First-principles data

According to HSE06 (relaxed in HSE06), amorphous gallium zinc oxide (5:1 Ga:Zn) with one O replaced by F (on a host O site, original nearest neighbours Ga (1.80 Å), Ga (1.83 Å) and Zn (2.03 Å)) (remark: a learned potential made the glass; not checked against measurements; one site in one model) has a Fermi level, counted upwards from the conduction band minimum, at which the ion takes two electrons and parts into a neutral O vacancy and a distant ion (charge +1) of -0.24 eV. According to hybrid DFT (HSE06), F_O in amorphous In-Ga-Zn-O (In:Ga:Zn = 5:1:6) (parent site O, CN = 3: Ga (1.84 Å), In (2.06 Å), In (2.16 Å)) (remark: a learned potential made the glass; not checked against measurements; one site in one model; includes a lasting rearrangement of the glass) has a Fermi level, counted upwards from the conduction band minimum, at which the ion takes two electrons and parts into a neutral O vacancy and a distant ion (charge +1) of 0.32 eV. According to DD-PBE0, Cl on O's site in amorphous In-Ga oxide (In:Ga = 1:1) (mean over sites) (remark: a learned potential made the glass; not checked against measurements; the sites that gave a value needn't be typical) has a Fermi level, counted upwards from the conduction band minimum, at which the ion takes two electrons and parts into a neutral O vacancy and a distant ion (charge +1) of 0.29 eV. At the hybrid DFT (HSE06) level, F on O's site in amorphous In-Ga-Zn oxide (In:Ga:Zn = 10:1:1) (at an O site originally bonded to Ga at 1.84 Å, In at 2.04 Å, In at 2.14 Å) (remark: a learned potential made the glass; not checked against measurements; one site in one model) shows a Fermi level, counted upwards from the conduction band minimum, at which the ion takes two electrons and parts into a neutral O vacancy and a distant ion (charge +1) of 0.44 eV. According to DFT (r2SCAN), amorphous indium zinc oxide (1:1 In:Zn) with one O replaced by F (O site with d(O–Zn) = 1.93 Å and d(O–In) = 2.11, 2.13, 2.62 Å in the defect-free cell) (remark: a learned potential made the glass; not checked against measurements; one site in one model) has a Fermi level, counted upwards from the conduction band minimum, at which the ion takes two electrons and parts into a neutral O vacancy and a distant ion (charge +1) of 0.79 eV. According to DD-PBE0, amorphous indium gallium oxide (2:1 In:Ga) with one O replaced by F (on the site of a host O formerly bound to In (2.08 Å), In (2.14 Å), In (2.15 Å) and In (2.40 Å)) (remark: a learned potential made the glass; not checked against measurements; one site in one model) has a Fermi level, counted upwards from the conduction band minimum, at which the ion takes two electrons and parts into a neutral O vacancy and a distant ion (charge +1) of 0.68 eV. According to DFT (r2SCAN), Cl_O in a-InGaZnO4 (parent site O, CN = 3: Zn (1.96 Å), In (2.03 Å), In (2.08 Å)) (remark: a learned potential made the glass; not checked against measurements; one site in one model) has a Fermi level, counted upwards from the conduction band minimum, at which the ion takes two electrons and parts into a neutral O vacancy and a distant ion (charge +1) of 0.35 eV. According to HSE06 (relaxed in HSE06), F on O's site in amorphous In-Ga-Zn oxide (In:Ga:Zn = 3:2:1) (at an O site originally bonded to Ga at 1.97 Å, In at 2.12 Å, In at 2.19 Å, In at 2.22 Å) (remark: a learned potential made the glass; not checked against measurements; one site in one model) has a Fermi level, counted upwards from the conduction band minimum, at which the ion takes two electrons and parts into a neutral O vacancy and a distant ion (charge +1) of 0.67 eV.